Crystal, Symmetry, Functional, Result
Mo₂InB₂, "I4̄m2, No. 119", r²SCAN, formation enthalpy -0.32 eV/atom
Ag₂Ga₂Te₃S, "C2, No. 5", G0W0 from r²SCAN (with r²SCAN's spin-orbit coupling added), smallest direct bandgap in single-shot GW (G₀W₀) with spin–orbit effects 1.39 eV; calculated energy of the minimum direct gap above Eg in G₀W₀ with SO coupling 0.00 eV